compound & space group & case & theory & remark & result \\
\hline
the gas-phase dissociative ionization e⁻ + NbO(OH)(OiPr)2 → Nb(OH)(OiPr)2 + O⁺ + 2 e⁻ & - & - & ωB97M-V//ωB97X-D3(BJ) & not checked against measurements; a ground state's spin is unsure & minimum energy thermochemically required for the reaction at 0 K 21.37 eV \\
Ru(0001)-(2×2) with 0.25 ML of O in hcp sites & - & C atom (in a molecule with no bond to the surface; bonded to 3 H and Si; 3.2 Å above the adsorbate-free surface's top heavy atom; one of 2 alike) of intact adsorbed SiMe3(OMe), coverage 0.99 per nm² & r2SCAN ΔSCF on r2SCAN+rVV10 geometries & not checked against measurements & initial-state part of the C 1s shift (relative to C bonded to 3 H and Si in gaseous SiMe3(OMe), after adding the adsorbate-free surface's work function) 1.21 eV \\
Br-adsorbed W(110) (θ = 1.2 Br/nm², initially adsorbate-free surface) & - & 0.85 nm² cell & r2SCAN+rVV10 & from a provisional projection & ⟨ICOHP⟩ of Br–W bonds, added Br bound to 3 W -2.07 eV; mean bromine–tungsten bond order (ICOBI) for added bromine bound to 3 W 0.32 \\
amorphous In-Ga-Zn oxide (In:Ga:Zn = 2:3:1) & - & O atom (bonded to 1 In, 1 Ga and 1 Zn at 1.84 to 2.19 Å), defect-free, quenched sample 8 & r2SCAN with semicore states & such values missed their lab check; a learned potential made the glass & ¹⁷O C_Q 4.00 MHz \\
3C-carborundum & F-43m, no. 216 & Co$_{\mathrm{C}}$, charge +2, 1 unpaired electron, Co relaxed off the site, like an interstitial beside a vacancy, no free-carrier scattering & HSE06 (partly with r2SCAN force constants) + T-matrix and Boltzmann transport & the same calculation in r2SCAN missed its lab check on dopants that give free carriers; the defect's scattering is probably a little low; leaves out scattering by the defect's spin or reorientation; may not be converged in the phonon mesh; from a small supercell, whose images affect the defect strongly; rough, as a distortion around the defect is nearly unstable & k$_{L}$ (300 K, defect conc. 1e17 cm⁻³) 536 W/(m K); phonon heat conductivity for 1 × 10¹⁸ defects per cubic centimetre at room temperature 502 W/(m K); k$_{L}$ (300 K, defect conc. 1e19 cm⁻³) 354 W/(m K); lattice thermal conductivity (LTC) with 1 × 10^20 defects/cm^3 at room temperature 143 W/(m K) \\
(Mg, Zr)-codoped AlN in the rocksalt structure (12.5% and 12.5% of cation sites, respectively) & - & stress-free, one quasi-random Al36Mg6Zr6N48 cell & HSE06 on r2SCAN+rVV10 geometries & the same calculation in r2SCAN+rVV10 missed its lab check & energy above the wurtzite phase 149.4 meV per formula unit \\
alpha-quartz germanium oxide & P3$_{1}$21, no. 152 & V$_{\mathrm{Ge}}$–F$_{\mathrm{O}}$ pair, charge 0, spin 1/2, about C1 symmetry, nucleus: Ge with 4 O at 1.73 to 1.74 Å, 4.39 Å from the atom with the most spin & r2SCAN on HSE06 geometries & the isotropic part lacks core polarization & ⁷³Ge Fermi contact hyperfine interaction 1.18 MHz; anisotropic ⁷³Ge hyperfine coupling constant b (A∥ = a + 2b) -0.01 MHz \\
vitreous Y$_{2}$Si$_{2}$O$_{7}$ & - & reaction Si-O + NH3 → Si-NH2 + H-O of one molecule with one Si-O bond, at one 1.64 Å bond picked as typical, with the attacked Si bonded to 4 O, and the leaving O to 1 Si and 2 Y at angles of 121° and 128° to the bond & PBE0-D3(BJ) on r2SCAN+rVV10 geometries & not checked against measurements; a learned potential made the glass; other bonds change too; the search is unsure in glasses with a metal & ΔE(free molecule + empty glass → pre-reaction complex) -0.04 eV \\
polar orthorhombic (Pca21) ZrO$_{2}$ with Mg on 6.25% of the cation sites and Ta on 12.5% of the cation sites & - & stress-free, one quasi-random Zr26Ta4Mg2O64 cell & r2SCAN & not checked against measurements & unit-cell dimension a 5.272 angstrom; lattice constant b 5.039 angstrom; cell parameter c 5.074 angstrom \\
dissociation of adsorbed SiH$_{4}$ into adsorbed SiH$_{3}$ and H on Si/Ti-terminated C54 TiSi$_{2}$(131) (a < b < c setting) & - & - & optB88-vdW//rev-vdW-DF2 & the same calculation in rev-vdW-DF2 missed its lab check & activation energy from the adsorbed reactant 0.09 eV; E$_{a}$,app (from the gas-phase reactant) -0.92 eV \\
cubic Sc2O3 & Ia-3 & P migration by the interstitial mechanism, path: the lowest for long-range travel, charge -1 & HSE06 & a rival form or path lies close; not checked against measurements & pressure derivative of the migration barrier, dE_m/dP 2.3 Å3; rate of change of the diffusion barrier with equibiaxial tensile strain in the (001) plane, lowest value over orientations -81 meV/%; biaxial strain sensitivity of the activation energy for migration, (001) plane, tension positive, signed maximum over orientations 71 meV/%; min. dE_m/dε over orientations (uniaxial stress ∥ [110], tensile ε > 0) -135 meV/%; maximum strain derivative of the migration barrier over orientations, uniaxial stress along [110] (tensile strain positive) 74 meV/% \\
β-Si$_{3}$N$_{4}$(0001) with NH$_{2}$ and NH coverages of 6.0 and 6.0 nm⁻² & - & band of the symmetric C-H stretch of CH3 bonded to N (3 modes per cell) at the reacting site before the step N-Hf(NH2)(NMe2)2* + NH3 → N-Hf(NH2)2(NMe2)* + HNMe2 (earlier: Hf(NMe2)4 binds at N-H and loses NMe2 as HNMe2, then NH3 replaces the grafted group's NMe2 with NH2, releasing HNMe2), 1.5 nm² cell & r2SCAN+rVV10 & - & average bond length for the stretching mode 1.104 angstrom; interatomic force constant along the bond axis, from the Cartesian Hessian 26.4 eV/Å² \\
antiparallel bilayer of CdI2-type ZnBr2 on ZrSe2 in AbC CbA stacking & - & sites lettered from the bottom, anions in capitals, strained to a common lattice & rev-vdW-DF2 & not checked against measurements; sensitive to the choice of valence shells & total energy relative to the AbC AcB stacking 66.13 meV per unit cell; interlayer gap Δz between the interfacial atomic planes 3.718 angstrom \\
OH on Ir(211) with 1.6 preadsorbed MeCp ligands per nm² & - & 1.82 nm² cell & r2SCAN+rVV10//rev-vdW-DF2 & the same calculation in rev-vdW-DF2 missed its lab check on clean surfaces; the clean surface's cell may differ in width & ΔE$_{ads}$ relative to the clean surface (positive = weaker adsorption) 0.07 eV \\
gas-phase dissociation Co(CO)2(NO)(py) → Co(CO)(NO)(py) + CO & - & py: pyridine & r2SCAN-D4//ωB97X-D3(BJ) & not checked against measurements & dissociation energy at 0 K 1.67 eV \\
amorphous SiO$_{2}$ with fluorine, reconstructed & - & one impact of a neutral 5 eV Cl atom, incident along the normal, on a line that passes 0.56 Å from F 1.4 Å below the top and 0.92 Å from Si 2.3 Å below the top, slab at 0 K, at the moment of the greatest force on the projectile & RPBE on r2SCAN geometries & not checked against measurements; one trajectory, not a mean; a learned potential made the glass & E$_{pot}$ − E$_{pot}$(slab at rest, projectile at ∞) 2.38 eV \\
HCl adsorbed on Al-terminated RuAl(100) precovered with 5.6 Cl per nm² & - & 1.07 nm² cell & optB88-vdW//rev-vdW-DF2 & the same calculation in rev-vdW-DF2 missed its lab check on clean surfaces; an adsorbed state may be short-lived; the search may have missed a lower arrangement of the layer & E$_{ads}$ (negative if bound) -0.79 eV \\
wurtzite aluminium nitride & - & V$_{\mathrm{N}}$–Si$_{\mathrm{Al}}$ pair, net spin 0 μB at charge +2 and 1 μB at charge +1 & HSE06 + one-dimensional multiphonon theory & the pair isn't bound at some charges; from an extrapolated curve; other routes probably dominate; such values missed their lab check badly, and real capture can be far faster & electron trapping cross-section at room temperature, direct multiphonon mechanism, trap charge +2 before capture 3.7e-19 cm²; electron trapping cross-section at 150 K, direct multiphonon mechanism, trap charge +2 before capture 1.4e-19 cm²; electron trapping cross-section at 450 K, direct multiphonon mechanism, trap charge +2 before capture 1.5e-18 cm²; electron capture coefficient C$_{n}$ at room temperature by direct multiphonon capture, initial charge state +2 7.9e-12 cm³/s; apparent activation energy for thermally activated electron capture, from σ$_{n}$(T) near 300 K, capture at charge +2 0.07 eV \\
Mg in place of one Si atom 5.6 Å below the Si-terminated ZrSi2(021) surface & - & axes c < a < b & BEEF-vdW on rescaled rev-vdW-DF2 geometries & the same calculation in rev-vdW-DF2 missed its lab check on pure metals & E$_{sub}$ (Mg replacing Si, solid Mg and Si as references) 1.46 eV \\
Mo(110)-(2×1) with 0.5 ML of O in threefold hollow sites & - & C atom (bonded to O and Ru, and to 3 Mo of the surface; one of 2 alike) of intact adsorbed tricarbonyl(1,3-cyclohexadiene)ruthenium, coverage 0.89 per nm² & RPBE ΔSCF on r2SCAN+rVV10 geometries & its lab check passed, but had no case like this; a bond of the surface opens & E$_{B}$(C 1s) (E$_{F}$ = 0, calibrated to one experimental line) 284.71 eV \\
Co(acac)3 adsorbed on the Co(0001) surface & - & acac: acetylacetonate & rev-vdW-DF2 & - & nearest-neighbour distance from adsorbate Co to surface Co 2.41 angstrom; shortest O-Co distance (adsorbate O, surface Co) 1.99 angstrom; shortest C-Co distance (adsorbate C, surface Co) 2.00 angstrom; maximum C–C bond distance in the adsorbate 1.51 angstrom; maximum Co–O bond distance in the adsorbate 2.16 angstrom; maximum C–O bond distance in the adsorbate 1.37 angstrom \\
rhombohedral YOF & R-3m & Re on Y's site & HSE06 & a charge may not be stable; the carriers may be the host's own & lowest stable charge state -4 e \\
monolayer GaSe-type InS on a polar monolayer of α-In2Se3-type Ga2Se3 & - & 1×1 on 1×1 cells, the polar layer strained to fit, the polar layer's dipole towards GaSe-type InS, which lies on its fourfold side & optB86b-vdW & not checked against measurements; sensitive to the choice of valence shells & layer-layer binding energy 19.16 meV/Å²; interlayer gap Δz between the interfacial atomic planes 3.000 angstrom \\
Pd$_{2}$Si (dipalladium silicide) & P-62m, no. 189 & migration of the boron interstitial, in the fastest direction, nearly isotropic, under 1 bar each of B2H6 and H2, as if the solution stayed dilute and no compound formed & RPBE + harmonic transition-state theory on rescaled r2SCAN geometries and vibrations & not checked against measurements & log10 permeability in atoms/(m·s) at 100 °C 0.5 \\
alpha-aluminium oxide & R-3c, no. 167 & La$_{\mathrm{Al}}$–C$_{\mathrm{O}}$ pair, charge +1, spin 1/2, about C1 symmetry, nucleus: Al with 5 O at 1.83 to 1.98 Å and 1 C at 2.26 Å, 2.26 Å from the atom with the most spin & DD-PBE0 on HSE06 geometries & this charge is never the stable one & aluminum-27 nuclear quadrupole coupling eQV_zz/h -3.01 MHz; net unpaired spin inside the atomic Voronoi polyhedron 0.059 electrons \\
a-InGaZnO$_{4}$ obtained at a quenching rate of 270 K ps⁻¹ & - & H atom (neighbours Zn at 1.66 Å (which has 3 O), Zn at 1.69 Å (3 O); nearest O at 2.78 and 2.81 Å) at an O vacancy holding one H (charge 0; as H on metal; the missing O was bonded to 1 In and 3 Zn; nearest metals Zn at 1.9 Å, Zn at 2.1 Å, Zn at 2.3 Å, In at 2.5 Å and Ga at 3.7 Å) & LAK on r2SCAN geometries & a learned potential made the glass; the structure isn't a minimum in HSE06; this form is never the stable one in HSE06 & s-orbital spin population in the atom's PAW sphere 0.007 electrons \\
Al$_{3}$Ni$_{2}$ & P-3m1, no. 164 & migration of the phosphorus interstitial, at rest P takes a site of Al and pushes that atom out & r2SCAN+rVV10 on rescaled r2SCAN geometries & not checked against measurements & activation barrier for 3D migration neglecting zero-point vibrational energy 2.86 eV; 3D diffusion barrier with r2SCAN zero-point correction 2.85 eV \\
Hf(HI)NI* → HfNI* + HI* on Hf/N-terminated HfN(100) & - & - & harmonic transition-state theory on r2SCAN+rVV10//rev-vdW-DF2 & the same calculation in rev-vdW-DF2 missed its lab check on barriers; a lower path, on which other bonds change too, may exist; freeing the products takes more than this barrier; the saddle is mainly another motion than the bond's breaking; a reactant or product has no intact minimum & log10 of the forward rate constant in s⁻¹ at 200 °C 8.7; log10 of the forward rate constant in s⁻¹ at 300 °C 9.3; log10 of the forward rate constant in s⁻¹ at 400 °C 9.8 \\
BeTe (beryllium telluride) & F-43m, no. 216 & in shear on (111) along [-1-12], other stresses relaxed & RPBE & - & Cauchy shear stress at 21% shear strain 7.94 GPa; Cauchy shear stress at 24.5% shear strain 9.00 GPa; Cauchy shear stress at 28% shear strain 9.67 GPa; Cauchy shear stress at 29% shear strain 9.69 GPa; Cauchy shear stress at 29.8% shear strain 9.67 GPa; Cauchy shear stress at 30.6% shear strain 9.52 GPa \\
bond-breaking step CH$_{3}$C(C)NCCH$_{2}$* → CH$_{3}$CC* + CH$_{2}$CN* on η2-CuAl(001) (b < c < a) terminated in Al/Cu & - & - & optB88-vdW//rev-vdW-DF2 & the same calculation in rev-vdW-DF2 missed its lab check & activation energy from the adsorbed reactant 1.31 eV \\
Al$_{3}$N$_{4}$Y & Cm, no. 8 & Pt$_{\mathrm{Y}}$, an ordered alloy & r2SCAN with HSE06 band edges & a charge may not be stable; the carriers may be the host's own & highest stable charge state 3 e \\
interphase-boundary diffusion of Al along coincidence-matched Mo(110)/Ti-terminated TiN(111) & - & matched at 14:13 surface cells, rotated by 0.8°, TiN strained by 0.2% and -2.7% & r2SCAN & this method missed its lab check; an idealized interface & ΔE for moving the solute from its most stable bulk Mo site to the segregation site (negative = downhill) -0.13 eV \\